r2SCAN+rVV10 run on 1L-SnSe in the SnS-type phase, under +2% biaxial strain, relaxed from a polar initial structure (remark: not checked against measurements) finished: 2D stress along the armchair axis (positive if tensile) = 0.66 N/m, 2D stress along the zigzag axis (positive if tensile) = 1.09 N/m
r2SCAN meta-GGA run on 1L-GeS in the SnS-type phase, +2% uniaxial zigzag strain, no in-plane Poisson relaxation, optimization started from the polar phase (remark: not checked against measurements) finished: 2D stress along the armchair axis (positive if tensile) = 0.32 N/m, 2D stress along the zigzag axis (positive if tensile) = 0.98 N/m
r2SCAN+rVV10 run on monolayer SnS in the SnS-type structure, under +1% biaxial strain, relaxed from a polar initial structure (remark: not checked against measurements) finished: 2D stress along the armchair axis (positive if tensile) = 0.30 N/m, 2D stress along the zigzag axis (positive if tensile) = 0.56 N/m